First-principles data

r²SCAN predicts that a dilute Cu solute in Ti9C8 (R-3) has a change of volume by one atom of Cu of 8.9 Å³ and an excess of the heat at saturation over that from the element of 0.00 eV.